Computed values

formula, symmetry, case, functional, remark, result
"hydroxylated α-Al2O3(0001), with 15.3 bridging OH per nm²", -, "band of the antisymmetric Mo-F stretch of F bonded to Mo (3 modes per cell) at the reacting site before the step O-MoF5* + H2O → O-MoF4(OH)* + HF (earlier: MoF6 binds at O-H and loses F as HF), 1.4 nm² cell", r2SCAN+rVV10, "not checked against measurements; less sure, as it couples to atoms that were held", "infrared intensity (per cell, field normal to the surface) 3.5 km/mol"
β-Ga2O3, -, "Re_Ga, charge +2, spin 1, on the Ga site with 6 O at a mean 2.00 Å, about C1 symmetry, nucleus: Re with 6 O at 1.88 to 2.05 Å, part of the defect and with the most spin", r2SCAN on HSE06 geometries, -, net spin on the atom (in its Voronoi cell) 1.467 electrons
α-cristobalite SiO2(101) with 4.9 single silanols per nm², -, "reaction O-Sn(iPr)(NMe2)2* + NH3 → O-Sn(iPr)(NH2)(NMe2)* + HNMe2 (co-reactant's ligand exchange; following O-H* + Sn(iPr)(NMe2)3 → O-Sn(iPr)(NMe2)2* + HNMe2; the grafted Sn is bonded to one O of the surface), 1.63 nm² cell", r2SCAN+rVV10, -, zero-point correction to the adsorption energy before reaction 0.10 eV; zero-point correction to the reaction energy (from the separated reactants to the separated products) 0.11 eV
zinc-blende SiGe, F-43m, "Sn on Ge's site next to a vacancy of Si, an ordered alloy, charge 0, spin 1, about C3v symmetry, nucleus: Ge with 4 Si at 2.40 to 2.44 Å, 4.04 Å from the atom with the most spin, mean of 3 alike", r2SCAN on HSE06 geometries, the ground state is unsure; probably depends on the cell's size, net spin on the atom (in its Voronoi cell) 0.020 electrons